bilayer of GaSe-type Ga2SSe (S-Ga-Ga-Se from the bottom) on HfS2 midway between AbC AbbA and AbC BccB stacking, registry given bottom first, anions in caps, strained to a shared lattice constant a by rev-vdW-DF2 (remark: not checked against measurements; sensitive to the choice of valence shells) -> energy relative to AbC AbbA stacking 21.47 meV per unit cell, interlayer spacing between the facing atomic planes 3.157 Å